First-principles data

Task: estimate the the study of adsorption in HSE06 (starting from r2SCAN's structures) result for the (0001) surface of Ca3Lu2O6 [P-3m1].
Answer: adsorption energy of F by HSE06 2.33 eV

Task: estimate the the study of adsorption in HSE06 (starting from r2SCAN's structures) result for the (100) surface of theta-Al2O3 [C2/m].
Answer: adsorption energy of F by HSE06 2.54 eV

Q: What does the study of adsorption in HSE06 (starting from r2SCAN's structures) give for the (100) surface of Lu2MnMo2O12 [Pbcn] (slab: large)?
A: The adsorption energy of F by HSE06 is 1.77 eV.

Task: estimate the the study of adsorption in HSE06 (starting from r2SCAN's structures) result for trigonal GaAl5O9(0001) surface [#147].
Answer: adsorption energy of F by HSE06 1.30 eV